LiNSr (space group P4₂/mmc)
functional: HSE06
calculated electronic band gap: 1.16 eV

β-silicon nitride (space group P6₃/m), under uniaxial strain of +2% in the [0001] direction
functional: r2SCAN
calculated electronic band gap: 4.53 eV
lab value: unstrained Si3N4 (amorphous): band gap = 5.0 eV (298 K)

ferroelectric sodium nitrite, (100) plane strained biaxially by -3.6%, remaining dimensions unchanged
functional: GW (G0W0@PBE)
calculated electronic band gap: 6.41 eV
lab value: unstrained NaNO2 (Imm2): optical gap = 3.14 eV (293 K)

TlBiS2 (space group R-3m), +1.5% biaxial strain in the (0001) plane
functional: HSE06@PBE
calculated electronic band gap: 0.84 eV
lab value: unstrained TlBiS2 (R-3m): band gap = 0.4 eV